Relaxed structures from a DFT study of the reaction InCH3(g) + H* → InH(CH3)* (insertion in a surface bond) at a surface N atom on H-covered InN(000-1)

They can include metastable forms and reference structures, such as a clean host or a free molecule. Learned potentials proposed many of the starting structures, and made any amorphous part.

A slab (CH30In49N51), relaxed in r2SCAN+rVV10 with the first 45 atoms held:
131
Lattice="12.2549 0 0 -6.1275 10.6131 0 0 0 27.5" pbc="T T F"
H 3.659 0.852 6
H 9.687 2.743 6
H -1.092 3.481 6
H -2.468 4.389 6
H 3.56 6.281 6
H 5.036 7.019 6
H 3.659 7.927 6
H -2.567 9.818 6
H -1.092 10.556 6
N 4.085 0 6.337
N -2.042 3.538 6.337
N 4.085 7.075 6.337
H 10.213 0 6.707
H 1.021 1.769 6.707
H 7.149 1.769 6.707
H 4.085 3.538 6.707
H 1.021 5.307 6.707
H 7.149 5.307 6.707
H -2.043 7.075 6.707
H -5.106 8.844 6.707
H 1.021 8.844 6.707
In 4.085 0 8.457
In 10.213 0 8.457
In 1.021 1.769 8.457
In 7.149 1.769 8.457
In -2.042 3.538 8.457
In 4.085 3.538 8.457
In 1.021 5.307 8.457
In 7.149 5.307 8.457
In -2.043 7.075 8.457
In 4.085 7.075 8.457
In -5.106 8.844 8.457
In 1.021 8.844 8.457
N 2.042 0 9.145
N 8.17 0 9.145
N -1.021 1.769 9.145
N 5.106 1.769 9.145
N 2.042 3.538 9.145
N 8.17 3.538 9.145
N -1.021 5.307 9.145
N 5.106 5.307 9.145
N -4.085 7.075 9.145
N 2.042 7.075 9.145
N -1.021 8.844 9.145
N 5.106 8.844 9.145
In 2.051 0.001 11.308
In 8.17 0 11.289
In -1.025 1.777 11.308
In 5.103 1.761 11.307
In 2.042 3.537 11.29
In 8.179 3.537 11.308
In -1.026 5.299 11.308
In 5.104 5.31 11.304
In -4.084 7.076 11.29
In 2.046 7.075 11.305
In 5.105 8.841 11.304
In -1.026 8.851 11.308
N 4.086 0 12.028
N 10.214 0 12.001
N 1.021 1.769 12
N 7.149 1.769 12.001
N -2.043 3.538 12.03
N 4.086 3.539 12.001
N 1.021 5.307 12.002
N 7.147 5.306 12.001
N -2.042 7.075 12.001
N 4.085 7.076 12.014
N -5.107 8.845 12.002
N 1.021 8.844 12.001
In 4.086 0 14.193
In 10.221 0.003 14.152
In 1.015 1.758 14.153
In 7.144 1.778 14.153
In -2.043 3.538 14.195
In 4.092 3.534 14.152
In 1.012 5.309 14.153
In 7.148 5.299 14.151
In -2.03 7.074 14.155
In 4.085 7.078 14.167
In 1.014 8.841 14.152
In -5.106 8.853 14.154
N 2.032 0 14.874
N 8.171 0.001 14.869
N 5.113 1.781 14.875
N 11.239 1.757 14.878
N 2.043 3.536 14.866
N 8.156 3.539 14.876
N -1.016 5.315 14.88
N 5.106 5.306 14.872
N -4.084 7.074 14.866
N 2.039 7.075 14.863
N -1.015 8.834 14.876
N 5.107 8.847 14.873
In 2.126 0.003 17.043
In 8.17 0.002 17.001
In 5.071 1.699 17.043
In -1.059 1.835 17.046
In 2.039 3.532 16.999
In 8.248 3.535 17.043
In 5.084 5.349 17.017
In -4.078 7.076 16.998
In 2.072 7.066 17.011
In 5.096 8.798 17.024
In -1.063 8.911 17.046
In -1.065 5.234 17.052
N 4.088 0.002 17.738
N 1.019 1.761 17.672
N 7.148 1.773 17.673
N 4.092 3.541 17.666
N 10.208 3.531 17.741
N 1.015 5.303 17.653
N 7.144 5.304 17.671
N -2.036 7.074 17.673
N 4.072 7.077 17.745
N 1.022 8.84 17.66
N -5.099 8.851 17.656
N 4.093 10.604 17.675
H 1.03 1.778 18.693
H 7.156 1.757 18.694
H 4.066 3.546 18.688
H 1.071 5.332 18.675
H 7.155 5.321 18.693
H -2.055 7.077 18.695
H 1.039 8.818 18.683
H 7.154 8.826 18.677
H 4.084 10.609 18.697
In 3.696 6.966 19.983
H 6.475 7.262 20.052
H 5.739 8.857 20.343
C 5.695 7.793 20.61
H 5.904 7.704 21.678
